Q: What does r2SCAN+rVV10 give for the band of the Si-O stretch of OH bonded to Si (mixed with the bend of OH bonded to Si; motion of the slab's own bonds; the lower in wavenumber of 2 such; 2 modes per cell) at the reacting site before the step O-SiMe3* + AlMe2(OiPr) → O-AlMe(OiPr)* + SiMe4 (earlier: SiMe3(NMe2) binds at O-H and loses NMe2 as HNMe2) on α-cristobalite SiO₂(101) surface with 4.9 single silanol groups per nm² (cell area 1.6 nm²)?
A: The average interatomic distance in the bonds that stretch is 1.630 Å, the interatomic force constant along the bond axis, from the Cartesian Hessian is 26.3 eV/Å² and the assigned motion's contribution to the vibrational band is 50 %.

Q: What does r2SCAN+rVV10 give for the band of the antisymmetric N-H stretch of weakly hydrogen-bonded NH2 bonded to Si (3 modes per cell) at the reacting site before the step N-H* + Mo(NtBu)2(NMe2)2 → N-Mo(NtBu)2(NMe2)* + HNMe2 on β-Si₃N₄(0001) with surface densities of 6.0 nm⁻² for NH₂ and 6.0 nm⁻² for NH (cell area 1.5 nm²)?
A: The average interatomic distance in the bonds that stretch is 1.011 Å, the interatomic force constant along the bond axis, from the Cartesian Hessian is 41.8 eV/Å² and the dHB(H···N) is 2.24 Å.

Q: What does r2SCAN+rVV10 give for the band of the Ga-O stretch of O bonded to Al, Ga and In (mixed with the symmetric In-O stretch of O bonded to Al, Ga and In; one mode per cell) at the reacting site after the step O-H* + O-AlMe2* → (O)2AlMe* + CH4 (earlier: AlMe3 monomer binds at O-H and loses Me as CH4) on amorphous InGaZnO4 with 6.9 OH per nm² (1.2 nm² cell) (remark: one small patch, and a learned potential made the glass; the product may have lower forms)?
A: The average interatomic distance in the bonds that stretch is 1.897 Å.

Task: estimate the r2SCAN+rVV10 result for the band of the antisymmetric Hf-N stretch of N bonded to two C and Hf (mixed with the N-C stretch of CH2 bonded to C and N; rock of CH3 bonded to N; one mode per cell) at the reacting site after the step O-H* + Hf(NEtMe)4 → O-Hf(NEtMe)3* + HNEtMe on Ge(100)-(2×1) with coadsorbed OH and H (one pair per dimer, all OH along one edge of the dimer row) (cell area 1.3 nm²) (remark: the product may have lower forms).
Answer: average interatomic distance in the bonds that stretch 2.050 Å, interatomic force constant along the bond axis, from the Cartesian Hessian 16.7 eV/Å² and assigned motion's contribution to the vibrational band 32 %

Q: What does rev-vdW-DF2 give for the band of the C-C stretch of CH bonded to two C and Ru (mixed with the bend of CH bonded to two C and Ru; the 2nd highest in wavenumber of 5 such; 2 modes per cell) at the reacting site after the step RuCp2 → Ru(C5H5)* + C5H5* on bare Ru(0001) (1.0 nm² cell) (remark: the product may have lower forms)?
A: The average interatomic distance in the bonds that stretch is 1.460 Å.

Task: estimate the PBEsol result for the band of the symmetric N-C stretch of CH3 bonded to N (one mode per cell) at the reacting site after the step SiMe3(NMe2) → SiMe3* + NMe2* on pristine W(110) slab (cell area 1.1 nm²) (remark: the product may have lower forms).
Answer: average interatomic distance in the bonds that stretch 1.467 Å

Task: estimate the rev-vdW-DF2 result for the band of the O-H stretch of OH bonded to Hf (one mode per cell) at the reacting site before the step O-H* + TiCl4 → O-TiCl3* + HCl on hydroxylated (-111)-oriented monoclinic HfO₂ surface with 2.3 × 10¹⁴ terminal and 2.3 × 10¹⁴ bridging OH per cm² (cell area 1.3 nm²).
Answer: average interatomic distance in the bonds that stretch 0.972 Å

Q: What does PBEsol give for the band of the C-C stretch of CH3 bonded to C (mixed with the N-C stretch of CH2 bonded to C and N; the 3rd highest in wavenumber of 3 such; 2 modes per cell) at the reacting site after the step Hf(NEtMe)4 → Hf(NEtMe)3* + NEtMe* on p(2×2) buckled-dimer reconstruction of clean Si(100) (cell area 1.2 nm²) (remark: the product may have lower forms)?
A: The average interatomic distance in the bonds that stretch is 1.520 Å.